| formula | space group | system | method | remark | result |
|---|---|---|---|---|---|
| Cs3AuGe4 | Pmmn | - | r2SCAN meta-GGA | - | phonon free energy Fph(50 K) 15 meV per atom; phonon free energy Fph(100 K) 5 meV per atom; phonon free energy Fph(200 K) -30 meV per atom; phonon free energy Fph(298 K) -76 meV per atom; phonon free energy Fph(600 K) -263 meV per atom; phonon free energy Fph(1000 K) -571 meV per atom |
| cubic Na3Sb | Fm-3m | holes | r2SCAN with spin–orbit coupling | The undoped crystal's own electrons and holes change the coefficient by 10 μV/K or more up to 10¹⁸ per cm³ at 900 K, and the second set's often at heavier doping and lower temperature too. Those values hang on the gap, and on giving electrons and holes the same relaxation time. r2SCAN usually makes a gap too narrow. HSE06 gives these bands a gap of 0.96 eV | Seebeck coefficient at 900 K and a carrier concentration of 1e+18 cm⁻³ 532 μV/K; Seebeck coefficient at 900 K and a carrier concentration of 1e+19 cm⁻³ 532 μV/K; Seebeck coefficient at 900 K and a carrier concentration of 1e+20 cm⁻³ 339 μV/K; Seebeck coefficient at 900 K and a carrier concentration of 1e+21 cm⁻³ 164 μV/K |
| SmBS₃ | Pna2₁, orthorhombic | - | r2SCAN meta-GGA | - | position of the strongest Raman peak 429 cm-1; Raman peak area percent (strongest line) 10; Raman scattering efficiency of the most intense mode 150 ×10⁻⁹ per cm per sr; Raman scattering efficiency dS/dΩ summed over all modes 1500 ×10⁻⁹ per cm per sr; directionally averaged high-frequency permittivity 6.22 |
| HfMnSb₂O₈ | Cmmm, orthorhombic | - | HSE06 hybrid DFT | - | optical dielectric constant 4.06; index of refraction 2.01; optical anisotropy Δn 0.148; below-bandgap Fresnel reflectance 0.113; electronic polarisability 17.4 Å³ per formula unit |
| Cu3NbTe3S | R3m | - | HSE06 with spin–orbit coupling | - | S (undoped, τ ∝ 1/DOS, 900 K) 751 μV/K |
| TaCuO₃ | C2/m, monoclinic | - | HSE06 hybrid DFT | - | optical dielectric constant 4.24; index of refraction 2.06; optical anisotropy Δn 0.129; below-bandgap Fresnel reflectance 0.120; electronic polarisability 8.52 Å³ per formula unit |
| NaAlGe | P4/nmm | - | HSE06 with spin–orbit coupling | - | a-axis Seebeck coefficient αa (undoped, T = 300 K) 30 μV/K; a-axis Seebeck coefficient αa (undoped, T = 600 K) 49 μV/K; a-axis Seebeck coefficient αa (undoped, T = 900 K) 52 μV/K; thermoelectric power of the undoped crystal parallel to the c axis at 300 K 64 μV/K; thermoelectric power of the undoped crystal parallel to the c axis at 600 K 94 μV/K; thermoelectric power of the undoped crystal parallel to the c axis at 900 K 83 μV/K |
| Mn₃Zn₂O₈ | C2/m, monoclinic | - | HSE06 hybrid DFT | - | optical dielectric constant 5.65; index of refraction 2.38; optical anisotropy Δn 0.432; below-bandgap Fresnel reflectance 0.166; electronic polarisability 19.3 Å³ per formula unit |
| Sr2MgH6 | P-3m1 | electrons | r2SCAN with spin–orbit coupling | - | Seebeck coefficient at 300 K and a carrier concentration of 1e+18 cm⁻³ -548 μV/K; Seebeck coefficient at 300 K and a carrier concentration of 1e+19 cm⁻³ -352 μV/K; Seebeck coefficient at 300 K and a carrier concentration of 1e+20 cm⁻³ -168 μV/K; Seebeck coefficient at 300 K and a carrier concentration of 1e+21 cm⁻³ -49 μV/K |
| Bi₂Ca | Cmcm, orthorhombic | - | r2SCAN with spin–orbit coupling | The undoped crystal's own electrons and holes change the coefficient by 10 μV/K or more up to 10²¹ per cm³ at 300 K, up to 10²¹ at 600 K and up to 10²¹ at 900 K, and the second set's often at heavier doping and lower temperature too. Those values, of which some even have their sign reversed, hang on the overlap, and on giving electrons and holes the same relaxation time. r2SCAN can close a real gap | intrinsic a-axis conductivity normalised by the relaxation time τ at 300 K 330 ×10¹⁸ per Ω m s; intrinsic a-axis conductivity normalised by the relaxation time τ at 600 K 320 ×10¹⁸ per Ω m s; intrinsic a-axis conductivity normalised by the relaxation time τ at 900 K 320 ×10¹⁸ per Ω m s; ratio of b-axis electrical conductivity to relaxation time at 300 K without doping 54 ×10¹⁸ per Ω m s; ratio of b-axis electrical conductivity to relaxation time at 600 K without doping 50 ×10¹⁸ per Ω m s; ratio of b-axis electrical conductivity to relaxation time at 900 K without doping 48 ×10¹⁸ per Ω m s |
| InCd₂AgS₄ | Cm, monoclinic | - | r2SCAN+rVV10 | - | mean phonon frequency ⟨ω⟩ for Ag atoms 69 cm-1; mean phonon frequency ⟨ω⟩ for Cd atoms 98 cm-1; mean phonon frequency ⟨ω⟩ for In atoms 120 cm-1; mean phonon frequency ⟨ω⟩ for S atoms 249 cm-1 |
| perovskite cerium scandate | - | - | r2SCAN+U | - | mean phonon frequency ⟨ω⟩ for Ce atoms 126 cm-1; mean phonon frequency ⟨ω⟩ for Sc atoms 295 cm-1; mean phonon frequency ⟨ω⟩ for O atoms 376 cm-1 |
| LaOI | P4/nmm | at 600 K | r2SCAN+rVV10 | - | κL ∥ a (within one 100 nm grain) 3.1 W m-1 K-1; lattice thermal conductivity along the b axis within a single 100 nm grain 3.1 W m-1 K-1; phonon thermal conductivity in the c direction inside one 100 nm grain 0.48 W m-1 K-1 |
| 21R-silicon carbide | - | conduction-band electrons | HSE06 with spin–orbit coupling | - | Seebeck coefficient at 300 K and a carrier concentration of 1e+18 cm⁻³ -532 μV/K; Seebeck coefficient at 300 K and a carrier concentration of 1e+19 cm⁻³ -334 μV/K; Seebeck coefficient at 300 K and a carrier concentration of 1e+20 cm⁻³ -139 μV/K; Seebeck coefficient at 300 K and a carrier concentration of 1e+21 cm⁻³ -35 μV/K |
| ScF3 | P6/mmm | electrons | HSE06 with spin–orbit coupling | - | Seebeck coefficient at 300 K and a carrier concentration of 1e+18 cm⁻³ -696 μV/K; Seebeck coefficient at 300 K and a carrier concentration of 1e+19 cm⁻³ -498 μV/K; Seebeck coefficient at 300 K and a carrier concentration of 1e+20 cm⁻³ -303 μV/K; Seebeck coefficient at 300 K and a carrier concentration of 1e+21 cm⁻³ -120 μV/K |
| WTa₃ | Immm, orthorhombic | - | r2SCAN meta-GGA | - | phonon energy at which the cumulative resistivity at 77 K reaches 50% of its total 15 meV |
| ZnLuPO | R3̄m, rhombohedral | - | r2SCAN meta-GGA | - | rms atomic displacement of lutetium per Cartesian direction at 298 K 0.069 angstrom; rms atomic displacement of zinc per Cartesian direction at 298 K 0.092 angstrom; rms atomic displacement of phosphorus per Cartesian direction at 298 K 0.077 angstrom; rms atomic displacement of oxygen per Cartesian direction at 298 K 0.078 angstrom |
| Ir₂NiCa₇O₁₂ | R32, rhombohedral | T = 300 K | r2SCAN+U | - | κ_lat 2.0 W m-1 K-1; κL (isotopically pure) 2.0 W m-1 K-1; lattice thermal conductivity at a grain size of 100 nm 1.7 W m-1 K-1; lattice component of thermal diffusivity 0.73 mm²/s; volumetric heat capacity at constant volume 2.76 MJ/(m³ K); mode-heat-capacity-weighted average anharmonic linewidth as a percentage of frequency 6.1 |
| Ti2Pt2AlSb | I-42d | - | r2SCAN meta-GGA | - | max. EO coefficient rij 1.61 pm/V; maximum electro-optic figure of merit n³r 125 pm/V; maximum n³r/ε with ε along the applied field 5.25 pm/V |
| Ba₄TeSeI₂ | P2/m, monoclinic | T = 300 K | r2SCAN+rVV10 | - | 50% thermal conductivity accumulation frequency 45 cm-1; 90% thermal conductivity accumulation frequency 77 cm-1 |
| strontium trisulfide | Aea2, orthorhombic | - | r2SCAN+rVV10 and r2SCAN | - | vibrational frequency with the highest IR intensity 207 cm-1; integrated molar absorption coefficient of the strongest IR band 108 km/mol; sum of IR intensities 544 km/mol; largest ωLO among the polar modes 483 cm-1 |
| Al₃AcSrO₇ | Cmm2, orthorhombic | T = 600 K | r2SCAN meta-GGA | - | percentage ratio of third-order to harmonic forces under classical thermal sampling 21; percent 4-phonon contribution to τ⁻¹ of heat-carrying phonons 17; Wigner coherence term as a percentage of total κL 32 |
| cesium metaborate | R3̄c, rhombohedral | - | r2SCAN meta-GGA | - | maximum phonon frequency 1526 cm-1; centroid of the phonon DOS 480 cm-1; Debye temperature from the first moment of the phonon density of states 920 K; largest gap in the phonon spectrum 179 cm-1; vibrational energy at 0 K 89.2 meV per atom; specific heat cv at 298 K 0.379 J g⁻¹ K⁻¹ |
| Mg3HgSe4 | Pmn21 | at 300 K | r2SCAN+rVV10 | - | κL ∥ a (within one 100 nm grain) 1.4 W m-1 K-1; lattice thermal conductivity along the b axis within a single 100 nm grain 1.0 W m-1 K-1; phonon thermal conductivity in the c direction inside one 100 nm grain 1.5 W m-1 K-1 |